Calculated properties

Cu₄CdZnSn₂S₈ in P4̄2m
functional: DFT-r2SCAN
Bader volume averaged over Cu sites: 14.0 Å3
Bader volume averaged over Cd sites: 19.5 Å3
Bader volume averaged over Zn sites: 13.5 Å3
Bader volume averaged over Sn sites: 18.8 Å3
Bader volume averaged over S sites: 25.2 Å3

Sr₂MgAg₃In₄ in P4̄m2
functional: DFT-r2SCAN
Bader volume averaged over Sr sites: 21.3 Å3
Bader volume averaged over Mg sites: 9.0 Å3
Bader volume averaged over Ag sites: 28.0 Å3
Bader volume averaged over In sites: 30.8 Å3

C₁₉H₁₂ClN₃O in P1̄
functional: r²SCAN+rVV10
Bader volume averaged over C sites: 9.9 Å3
Bader volume averaged over H sites: 6.2 Å3
Bader volume averaged over O sites: 18.2 Å3
Bader volume averaged over N sites: 14.3 Å3
Bader volume averaged over Cl sites: 28.9 Å3

Sr₂NBr in P6₃/mmc
functional: r²SCAN+rVV10
Bader volume averaged over Sr sites: 19.0 Å3
Bader volume averaged over N sites: 22.7 Å3
Bader volume averaged over Br sites: 35.9 Å3

YMg₂Al₂ in I4/mmm
functional: DFT-r2SCAN
Bader volume averaged over Y sites: 19.0 Å3
Bader volume averaged over Mg sites: 7.8 Å3
Bader volume averaged over Al sites: 37.3 Å3

Sr₄Cu₂Fe₃O₈Se₂ in I4/mmm
functional: DFT-r2SCAN
Bader volume averaged over Sr sites: 16.5 Å3
Bader volume averaged over Cu sites: 13.1 Å3
Bader volume averaged over Fe sites: 8.0 Å3
Bader volume averaged over O sites: 13.0 Å3
Bader volume averaged over Se sites: 27.3 Å3

SrCaSb2As2 in Pm
functional: r²SCAN+rVV10
Bader volume averaged over Sr sites: 19.5 Å3
Bader volume averaged over Ca sites: 14.5 Å3
Bader volume averaged over Sb sites: 34.2 Å3
Bader volume averaged over As sites: 30.3 Å3

Cd₂(AsO₄)F in C2/c
functional: DFT-r2SCAN
Bader volume averaged over Cd sites: 15.1 Å3
Bader volume averaged over As sites: 7.7 Å3
Bader volume averaged over O sites: 15.4 Å3
Bader volume averaged over F sites: 14.2 Å3

C₁₂H₈CoN₄O₂ in P2₁/c
functional: r²SCAN+rVV10
Bader volume averaged over Co sites: 9.7 Å3
Bader volume averaged over C sites: 9.8 Å3
Bader volume averaged over O sites: 14.9 Å3
Bader volume averaged over N sites: 12.6 Å3
Bader volume averaged over H sites: 6.5 Å3

Zr3TiZn4 in P4/mmm
functional: DFT-r2SCAN
Bader volume averaged over Zr sites: 16.8 Å3
Bader volume averaged over Ti sites: 12.5 Å3
Bader volume averaged over Zn sites: 19.4 Å3

La₂IrSn₂ in C2/m
functional: DFT-r2SCAN
Bader volume averaged over La sites: 24.2 Å3
Bader volume averaged over Ir sites: 28.3 Å3
Bader volume averaged over Sn sites: 29.9 Å3

Sn₃B₃O₇F in Pna2₁
functional: DFT-r2SCAN
Bader volume averaged over Sn sites: 28.1 Å3
Bader volume averaged over B sites: 1.5 Å3
Bader volume averaged over O sites: 15.9 Å3
Bader volume averaged over F sites: 16.8 Å3

Tl₂Sn₂Si₂O₇ in P3̄m1
functional: DFT-r2SCAN
Bader volume averaged over Tl sites: 27.1 Å3
Bader volume averaged over Sn sites: 23.6 Å3
Bader volume averaged over Si sites: 2.8 Å3
Bader volume averaged over O sites: 15.7 Å3

Na2YOsO6 in P21/c
functional: DFT-r2SCAN
Bader volume averaged over Na sites: 8.3 Å3
Bader volume averaged over Y sites: 12.4 Å3
Bader volume averaged over Os sites: 9.3 Å3
Bader volume averaged over O sites: 14.5 Å3

MgZr6In in Pm-3
functional: DFT-r2SCAN
Bader volume averaged over Mg sites: 6.8 Å3
Bader volume averaged over Zr sites: 24.1 Å3
Bader volume averaged over In sites: 29.6 Å3

MnRh₂Al₃ in P4/mmm
functional: DFT-r2SCAN
Bader volume averaged over Mn sites: 16.3 Å3
Bader volume averaged over Rh sites: 21.8 Å3
Bader volume averaged over Al sites: 6.8 Å3

Gd2In in P63/mmc
functional: DFT-r2SCAN
Bader volume averaged over Gd sites: 23.4 Å3
Bader volume averaged over In sites: 39.8 Å3

KFeAlH₆ in P312
functional: DFT-r2SCAN
Bader volume averaged over K sites: 21.8 Å3
Bader volume averaged over Fe sites: 11.7 Å3
Bader volume averaged over Al sites: 4.6 Å3
Bader volume averaged over H sites: 9.1 Å3

Ba3Ti2VO9 in C2/m
functional: r²SCAN+U
Bader volume averaged over Ba sites: 20.2 Å3
Bader volume averaged over Ti sites: 7.0 Å3
Bader volume averaged over V sites: 7.1 Å3
Bader volume averaged over O sites: 12.1 Å3

Na₂Cu₂UTe₄ in C2/m
functional: r²SCAN+rVV10
Bader volume averaged over Na sites: 10.5 Å3
Bader volume averaged over Cu sites: 15.5 Å3
Bader volume averaged over U sites: 22.1 Å3
Bader volume averaged over Te sites: 42.0 Å3

La₃AuC in C2/m
functional: DFT-r2SCAN
Bader volume averaged over La sites: 27.9 Å3
Bader volume averaged over Au sites: 33.5 Å3
Bader volume averaged over C sites: 18.8 Å3

Ba₂PtZrO₆ in Fm3̄m
functional: DFT-r2SCAN
Bader volume averaged over Ba sites: 21.4 Å3
Bader volume averaged over Pt sites: 12.0 Å3
Bader volume averaged over Zr sites: 9.8 Å3
Bader volume averaged over O sites: 12.3 Å3

NiCuAuZn in F4̄3m
functional: DFT-r2SCAN
Bader volume averaged over Ni sites: 11.6 Å3
Bader volume averaged over Cu sites: 11.2 Å3
Bader volume averaged over Au sites: 18.3 Å3
Bader volume averaged over Zn sites: 11.6 Å3

TiV₂PtN in P4/mmm
functional: DFT-r2SCAN
Bader volume averaged over Ti sites: 9.0 Å3
Bader volume averaged over V sites: 9.9 Å3
Bader volume averaged over Pt sites: 24.9 Å3
Bader volume averaged over N sites: 9.9 Å3